{"compound": "Si(100)-(2×1), with one H on each dimer atom, after replacing 1.7 H per nm² by F", "system": "reaction H(surface) + HF(g) → F(surface) + H2(g), 1.18 nm² cell", "method": "r²SCAN+rVV10", "remark": "this method missed its lab check on metals", "average ΔE of reaction over the coverage range from zero to the present coverage [eV]": -1.02, "mean energy of reaction for raising the coverage from 0.8 per nm² to this value [eV]": -1.02}